formula, symmetry, method, shear modulus (Hill average) [GPa], Young's modulus (Hill average) [GPa], elastic constant C11 [GPa], elastic constant C12 [GPa], elastic constant C13 [GPa], elastic constant C33 [GPa]
K2SeO4, "I4/mmm, no. 139", MACE-MPA-0 (machine-learned potential), 25.37, 61.27, 113.6, 20.64, 15.73, 34.06